Q: What does ωB97X-D3(BJ) give for the ligand redistribution SiHCl₃(g) + AlH(CH₃)₂(g) → SiH₂Cl₂(g) + Al(CH₃)₂Cl(g)?
A: The r(Si–Cl) of the reacting bond in the first reactant is 2.03 Å, the Si–Cl Mayer bond order in the first reactant (reacting bond) is 1.22, the Hirshfeld charge q_Si in reactant 1 is 0.35 e, the d(Al–H) of the reacting bond in the second reactant is 1.59 Å, the Al-H Mayer BO (reacting bond, reactant 2) is 0.94 and the q(Al) (Hirshfeld, second reactant) is 0.55 e.

Task: estimate the ωB97X-D3(BJ) result for an intermediate in the oxidative addition reaction CuCl + SiH₂Cl₂ → Cu(SiH₂Cl)Cl₂ in the gas phase (singlet, with both the old and the new bonds, off the path).
Answer: Si-Cl internuclear distance for the bond broken in going from reactants to products 2.11 Å, Mayer bond order of the reaction's scissile Si–Cl bond 0.92, separation of the copper and silicon atoms between which the reaction forms a bond 2.87 Å, Cu-Si MBO (bond formed on reaction) 0.11, separation of the copper and chlorine atoms between which the reaction forms a bond 2.21 Å and Cu-Cl MBO (bond formed on reaction) 0.50

Task: estimate the ωB97X-D3(BJ) result for the activated complex of the gas-phase reaction between SiCl(CH₃)₃ and Si(NH₂)(OSiH₃)₃ yielding Si(CH₃)₃(NHSi(OSiH₃)₃) and HCl (singlet path, step 1 of 2; second reactant: a molecular model of an amino group on oxide; surface modeled: silicon oxynitride).
Answer: Si-Cl internuclear distance for the bond broken in going from reactants to products 2.44 Å, Mayer bond order of the reaction's scissile Si–Cl bond 0.60, H-N internuclear distance for the bond broken in going from reactants to products 1.02 Å, Mayer bond order of the reaction's scissile H–N bond 0.89, separation of the silicon and nitrogen atoms between which the reaction forms a bond 2.02 Å and Si-N MBO (bond formed on reaction) 0.65